First-principles data

[HSE06] interstitial O near the a-Al₂O₃/a-InGaZn₄O₇ interface, depth of 5.4 Å in amorphous Al₂O₃ from interface 2, 1 O neighbor(s) in charge state +2, 4 Al neighbor(s) in charge state -2 (remark: one site in one model; the glass itself may hold the carrier; the defect moves or rebonds away from this site; not converged with the cell's size; its depth differs with its charge; this method missed its lab check): (0/-2) charge transition level above the VBM of amorphous InGaZn₄O₇ = 1.96 eV, (0/-2) charge transition level below the CBM of amorphous InGaZn₄O₇ = 0.51 eV, (0/-2) charge transition level above the VBM of amorphous Al₂O₃ = 1.76 eV, (0/-2) charge transition level below the CBM of amorphous Al₂O₃ = 3.68 eV
[r²SCAN] vacant O site with H and F introduced, near the interface of amorphous HfO₂ on amorphous InGaZn₄O₇, 0.6 Å from interface 1 on the amorphous InGaZn₄O₇ side (remark: one site in one model; one charge is only metastable; the same calculation in HSE06 missed its lab check): (+2/+1) charge transition level above the VBM of amorphous InGaZn₄O₇ = 4.46 eV